Computed values

interstitial O near the interface of SiO$_2$ with Al$_{0.25}$Ga$_{0.75}$N of either polarity (0.5 Å into the amorphous SiO2 from interface 2, the N face, (000-1), of Al0.25Ga0.75N against SiO2, bonded to 1 Ga + 1 Si at charge +2, bonded to 1 Ga + 1 Si at charge -2) was studied in HSE06 (remark: one site in one model; includes a wider rearrangement of the stack; the defect moves or rebonds away from this site; not converged with the cell's size; this method missed its lab check), where its defect transition level (+2/+1) above E$_V$ of Al$_{0.25}$Ga$_{0.75}$N equals 0.37 eV, its trap depth below the Al$_{0.25}$Ga$_{0.75}$N conduction band edge, +2/+1 transition equals 3.35 eV, its thermodynamic charge-state transition energy (+2/+1) measured from the valence band top of amorphous SiO$_2$ equals 1.22 eV and its energy from the +2/+1 transition level up to the amorphous SiO$_2$ CBM equals 6.25 eV.
Within r2SCAN, a •N≡Ga2Al dangling bond with an added F, near the interface of Si$_3$N$_4$ on polar-face Al$_{0.25}$Ga$_{0.75}$N (Si$_3$N$_4$/Al$_{0.25}$Ga$_{0.75}$N interface 2, nitrogen-polar (000$\bar{1}$) orientation of the Al$_{0.25}$Ga$_{0.75}$N, 1.1 Å into the Al$_{0.25}$Ga$_{0.75}$N) (remark: one site in one model; a lower structure may be missing; the passivant doesn't stay bonded at the defect; the defect moves or rebonds away from this site; its depth differs with its charge; the same calculation in HSE06 missed its lab check) is found to have a defect transition level (-1/-2) above E$_V$ of Al$_{0.25}$Ga$_{0.75}$N of 1.69 eV.